Simulation summary

Q: What does DFT (PBEsol) give for V2Se5 (No. 55)?
A: The enthalpy of formation is -0.3 eV per atom.

Q: What does RPBE give for Ti3Pd3GeSi2 (No. 189) (remark: doubtful: it includes the strain energy of another functional's geometry)?
A: The enthalpy of formation is -0.7 eV per atom.

Q: What does DFT (PBE) give for DyCo2As2 (No. 154)?
A: The enthalpy of formation is -0.6 eV per atom.

Task: estimate the DFT (PBE) result for HgZnSeTe (R3m).
Answer: enthalpy of formation -0.3 eV per atom